DFT results

When the aqueous cleavage of the Si-O bond of Si(OH)2-O in the ring Si(OH)2O(Si(OH)2O) (a cluster model of strained SiO2) by H3PO4 (3 further explicit waters, etchant at 1 mol/L, associative path) is calculated with ωB97M-V/C-PCM//B3LYP-D4 (remark: this method missed its lab check), the G(first intermediate, adduct) − G(separated reactants) at 25 °C is -7.8 kJ mol⁻¹ and the free energy of the product complex with respect to the isolated reactants at 25 °C is -81.7 kJ mol⁻¹.

When OH⁻-mediated Si–Ge bond scission in the SiGe model cluster SiF<sub>3</sub>-Ge(SiH<sub>3</sub>)<sub>3</sub> in water (3 additional explicit water molecules, 1 M etchant, associative mechanism) is calculated with LC-ωPBE-D3(BJ)/SMD//B3LYP-D4 (remark: this method missed its lab check), the G(first intermediate, adduct) − G(separated reactants) at 25 °C is -71.8 kJ mol⁻¹, the ΔG(isolated reactants → transition state 2) for cleavage of the Si–Ge bond at 25 °C is -25.7 kJ mol⁻¹, the relative free energy of the bond-cleaved second intermediate bearing a new group on its center (25 °C, sum of isolated reactants set to zero) is -39.3 kJ mol⁻¹, the free-energy change at 25 °C on going from the isolated reactants to the third transition state (formation of the Si-O bond) is -28.7 kJ mol⁻¹, the ΔG(INT3) vs. separated reactants (bond broken, new group on the center, 25 °C) is -43.6 kJ mol⁻¹ and the ΔG<sub>INT4</sub> relative to infinitely separated reactants (bond cleaved, new group on the centre), 25 °C is -40.4 kJ mol⁻¹.

When the aqueous cleavage of the Si-Si bond of SiF3-Si(SiH3)2GeH3 (a cluster model of SiGe) by OH⁻ (3 further explicit waters, etchant at 1 mol/L, associative path) is calculated with ωB97M-V/SMD//B3LYP-D4 (remark: this method missed its lab check), the G(first intermediate, adduct) − G(separated reactants) at 25 °C is -72.1 kJ mol⁻¹, the ΔG<sub>TS2</sub> relative to the free reactants (Si-O bond forming, T = 25 °C) is -38.1 kJ mol⁻¹, the Gibbs energy ΔG of the 2nd intermediate (addition complex) relative to the infinitely separated reactants at 25 °C is -42.9 kJ mol⁻¹, the Gibbs energy of the third transition state relative to the separated reactants, Si-Si breaks, 25 °C is -25.9 kJ mol⁻¹, the ΔG(INT3) vs. separated reactants (bond broken, new group on the center, 25 °C) is -50.8 kJ mol⁻¹ and the Gibbs free energy change at 25 °C from the separated reactants to transition state 4 (H-transfer step) is -41.4 kJ mol⁻¹.